DFT results

## a-InGaZnO (In:Ga:Zn = 4:2:3), In atom (bonded to 6 O; 3.80 Å from the defect) at an O vacancy (charge 0; the missing O was bonded to 3 In and 1 Zn; nearest metals In at 1.7 Å, In at 2.1 Å, Zn at 2.4 Å, In at 2.7 Å and Zn at 3.1 Å)
LAK on r2SCAN geometries results
remark: such values missed their lab check, which had only other elements; a learned potential made the glass; it may ionize in a larger cell
quadrupole coupling C_Q of ¹¹⁵In: -123 MHz

## Mg atom dissolved interstitially in amorphous Si₂N₂O, charge +1, Fermi level at mid-gap, mean over cells' lowest sites
r2SCAN+rVV10 on r2SCAN geometries results
remark: not checked against measurements; a learned potential made the glass; the guest binds to a flaw of the glass in some cells; charge or spin leaves the guest in some cells
solution energy (against bulk Mg): -0.42 eV
solution energy (against a free Mg atom): -2.24 eV